{"compound": "Ga2In2ZnO7", "space_group": "P6_3mc", "method": "DFT-r2SCAN", "mass density [g/cm3]": 6.53, "energy above the convex hull of competing phases [meV atom⁻¹]": 28, "cohesion energy [eV atom⁻¹]": 4.57}
{"compound": "GaMgY", "space_group": "P-62m", "method": "DFT-PBE", "mass density [g/cm3]": 4.46, "energy above the convex hull of competing phases [meV atom⁻¹]": -43, "cohesion energy [eV atom⁻¹]": 3.29, "Fermi-level density of states [per eV per atom]": 0.14}
{"compound": "HfThAs", "space_group": "I4/mmm", "method": "DFT-r2SCAN", "mass density [g/cm3]": 11.36, "cohesion energy [eV atom⁻¹]": 5.96, "Fermi-level density of states [per eV per atom]": 0.636}
{"compound": "Pt2Ca5As", "space_group": "I4/mcm", "method": "DFT-r2SCAN", "mass density [g/cm3]": 5.34, "energy above the convex hull of competing phases [meV atom⁻¹]": 41, "cohesion energy [eV atom⁻¹]": 4.06, "Fermi-level density of states [per eV per atom]": 0.37}
{"compound": "Cu4CsSe3", "space_group": "P4/mmm", "method": "DFT-r2SCAN", "mass density [g/cm3]": 6.14, "energy above the convex hull of competing phases [meV atom⁻¹]": 20, "cohesion energy [eV atom⁻¹]": 3.44, "Fermi-level density of states [per eV per atom]": 0.45}
{"compound": "Ac2O6S", "space_group": "C2/c", "method": "DFT-r2SCAN", "mass density [g/cm3]": 7.13, "energy above the convex hull of competing phases [meV atom⁻¹]": -126, "cohesion energy [eV atom⁻¹]": 5.96}
{"compound": "NbPSe", "space_group": "Immm", "method": "r2SCAN+rVV10", "mass density [g/cm3]": 6.44, "energy above the convex hull of competing phases [meV atom⁻¹]": 40, "cohesion energy [eV atom⁻¹]": 5.20, "Fermi-level density of states [per eV per atom]": 0.36}
{"compound": "SnTlBr3", "space_group": "Cmcm", "method": "r2SCAN+rVV10", "mass density [g/cm3]": 5.68, "energy above the convex hull of competing phases [meV atom⁻¹]": 18, "cohesion energy [eV atom⁻¹]": 2.93}
{"compound": "lithium yttrium iodide", "space_group": "P31m", "method": "r2SCAN+rVV10", "mass density [g/cm3]": 3.99, "energy above the convex hull of competing phases [meV atom⁻¹]": 62, "cohesion energy [eV atom⁻¹]": 3.19}
{"compound": "BaSn", "space_group": "Cmcm", "method": "DFT-PBE", "mass density [g/cm3]": 5.28, "energy above the convex hull of competing phases [meV atom⁻¹]": -53, "cohesion energy [eV atom⁻¹]": 3.24, "Fermi-level density of states [per eV per atom]": 0.35}
{"compound": "BiLaO2Se", "space_group": "I4mm", "method": "r2SCAN+D4", "mass density [g/cm3]": 7.89, "energy above the convex hull of competing phases [meV atom⁻¹]": -1}
{"compound": "OsBaO5", "space_group": "P4", "system": "non-spin-polarized", "method": "r2SCAN+rVV10", "mass density [g/cm3]": 6.36, "cohesion energy [eV atom⁻¹]": 5.26}
{"compound": "Al8Ni4Zr", "space_group": "I4/mmm", "method": "DFT-r2SCAN", "mass density [g/cm3]": 5.04, "energy above the convex hull of competing phases [meV atom⁻¹]": 24, "cohesion energy [eV atom⁻¹]": 4.69, "Fermi-level density of states [per eV per atom]": 0.46}
{"compound": "L10 ZnPt", "method": "DFT-r2SCAN", "mass density [g/cm3]": 15.29, "cohesion energy [eV atom⁻¹]": 4.21, "Fermi-level density of states [per eV per atom]": 0.21}
{"compound": "AlInCu2O4", "space_group": "C2/c", "method": "DFT-r2SCAN", "mass density [g/cm3]": 5.92, "energy above the convex hull of competing phases [meV atom⁻¹]": 56, "cohesion energy [eV atom⁻¹]": 4.91}
{"compound": "HgCuSBr", "space_group": "Pbam", "method": "DFT-r2SCAN", "mass density [g/cm3]": 6.58, "energy above the convex hull of competing phases [meV atom⁻¹]": 17, "cohesion energy [eV atom⁻¹]": 2.55, "experiment": "HgCuSBr (orthorhombic): density 6.57 g/cm³ (298 K)"}
{"compound": "ReSbO6", "space_group": "R-3", "method": "r2SCAN+rVV10", "mass density [g/cm3]": 7.10, "energy above the convex hull of competing phases [meV atom⁻¹]": 36, "cohesion energy [eV atom⁻¹]": 5.03}
{"compound": "MgK3H5", "space_group": "P4/mmm", "method": "DFT-r2SCAN", "mass density [g/cm3]": 1.58, "energy above the convex hull of competing phases [meV atom⁻¹]": 0, "cohesion energy [eV atom⁻¹]": 2.11}
{"compound": "HfGeSe", "space_group": "P4/nmm", "method": "r2SCAN+rVV10", "mass density [g/cm3]": 9.81, "energy above the convex hull of competing phases [meV atom⁻¹]": -54, "cohesion energy [eV atom⁻¹]": 5.57, "Fermi-level density of states [per eV per atom]": 0.11, "experiment": "density 9.8 g/cm³ (tetragonal, X-ray density from lattice parameters)"}
{"compound": "ThIrP", "space_group": "I41md", "method": "DFT-r2SCAN", "mass density [g/cm3]": 12.57, "energy above the convex hull of competing phases [meV atom⁻¹]": -78, "cohesion energy [eV atom⁻¹]": 6.89, "Fermi-level density of states [per eV per atom]": 0.53}
{"compound": "PtTc3", "space_group": "Pm-3m", "method": "r2SCAN+rVV10", "mass density [g/cm3]": 14.25, "cohesion energy [eV atom⁻¹]": 6.66, "Fermi-level density of states [per eV per atom]": 1.09}
{"compound": "AcZnSi", "space_group": "I41md", "method": "DFT-r2SCAN", "mass density [g/cm3]": 7.25, "cohesion energy [eV atom⁻¹]": 3.85, "Fermi-level density of states [per eV per atom]": 0.512}
{"compound": "Re2BaP2", "space_group": "I4/mmm", "method": "DFT-r2SCAN", "mass density [g/cm3]": 9.28, "energy above the convex hull of competing phases [meV atom⁻¹]": 48, "cohesion energy [eV atom⁻¹]": 5.41, "Fermi-level density of states [per eV per atom]": 0.62}
{"compound": "SnTe3O8", "space_group": "Ia-3", "method": "DFT-r2SCAN", "mass density [g/cm3]": 5.86, "energy above the convex hull of competing phases [meV atom⁻¹]": -17, "cohesion energy [eV atom⁻¹]": 4.01, "experiment": "density 6.02 g/cm³ (cubic, experimental density)"}
{"compound": "PtYSi", "space_group": "Pnma", "method": "DFT-r2SCAN", "mass density [g/cm3]": 9.27, "energy above the convex hull of competing phases [meV atom⁻¹]": 8, "cohesion energy [eV atom⁻¹]": 6.11, "Fermi-level density of states [per eV per atom]": 0.41}
{"compound": "indium digermanate", "space_group": "Fd-3m", "method": "r2SCAN+rVV10", "mass density [g/cm3]": 7.05, "energy above the convex hull of competing phases [meV atom⁻¹]": -15, "cohesion energy [eV atom⁻¹]": 4.95}
{"compound": "Lu3SbSe6", "space_group": "C2/c", "method": "r2SCAN+rVV10", "mass density [g/cm3]": 6.81, "energy above the convex hull of competing phases [meV atom⁻¹]": 20, "cohesion energy [eV atom⁻¹]": 4.90}
{"compound": "CaBe2P2", "space_group": "P-3m1", "method": "DFT-r2SCAN", "mass density [g/cm3]": 2.49, "cohesion energy [eV atom⁻¹]": 4.15}
{"compound": "SnScCa", "space_group": "I4/mmm", "method": "DFT-PBE", "mass density [g/cm3]": 3.96, "cohesion energy [eV atom⁻¹]": 3.67, "Fermi-level density of states [per eV per atom]": 0.54}
{"compound": "Ba6PdPt2Te", "space_group": "C2/m", "method": "r2SCAN+rVV10", "mass density [g/cm3]": 5.52, "cohesion energy [eV atom⁻¹]": 4.08}
{"compound": "Au4Ca3Ba", "space_group": "P2/c", "method": "DFT-PBE", "mass density [g/cm3]": 7.77, "energy above the convex hull of competing phases [meV atom⁻¹]": 25, "cohesion energy [eV atom⁻¹]": 3.24, "Fermi-level density of states [per eV per atom]": 0.58}
{"compound": "Pb5Pd4", "space_group": "R3m", "method": "r2SCAN+rVV10", "mass density [g/cm3]": 11.85, "energy above the convex hull of competing phases [meV atom⁻¹]": 50, "cohesion energy [eV atom⁻¹]": 3.92, "Fermi-level density of states [per eV per atom]": 0.47}